{"formula": "one boron atom introduced into the amorphous Ti37Al27C36 structure", "case": "in one cell, at the highest saddle of the easiest endless path, with nearby atoms Al 2.15, Ti 2.21, Al 2.28, Ti 2.29 Å away", "xc": "r²SCAN", "remark": "a learned potential made the glass", "Bader atomic charge q(B) [e]": -1.96, "approx. partial volume V_B [Å^3]": 5.1, "largest shift in a host atom's position (one aluminum atom) [Å]": 1.44}
{"formula": "hydroxylated α-Al2O3(0001), with 15.3 bridging OH per nm²", "case": "B atom (bonded to 3 O of the surface) of the adsorbed product of the step O-H* + (O)2BCl* → (O)3B* + HCl (earlier: BCl3 binds at O-H and loses Cl as HCl, then the grafted group loses Cl as HCl to another O-H), coverage 0.73 per nm²", "xc": "r²SCAN on r²SCAN+rVV10 geometries", "remark": "the product may have lower forms", "B Bader charge (ground state) [e]": 2.35, "q_Bader(B) with the core hole (hole charge included) [e]": 2.04, "core-hole-induced increase in the adsorbate's Bader electron count (overestimates CT)": 1.31}
{"formula": "h-BN", "sg": "P63/mmc", "case": "Al on B's site next to Si on B's site, at the measured lattice, charge -1", "xc": "r²SCAN", "q_Bader(B) averaged over 2 atoms 3.0 Å from the defect center [e]": 2.22, "q_Bader(N) for one atom 3.1 Å from the defect center [e]": -2.31, "q_Bader(N) averaged over 2 atoms 3.2 Å from the defect center [e]": -2.22, "q_Bader(B) for one atom 3.3 Å from the defect center [e]": 2.22, "q_Bader(B) for one atom 3.7 Å from the defect center [e]": 2.22, "q_Bader(B) for one atom 3.8 Å from the defect center [e]": 2.21}
{"formula": "wurtzite BeO", "sg": "P63mc", "case": "B on Be's site next to B on Be's site, charge 0, atom: B with 3 O at 1.51 to 1.69 Å and 1 B at 1.73 Å, part of the defect", "xc": "r²SCAN", "net Bader charge on B in the ground state [e]": 1.52}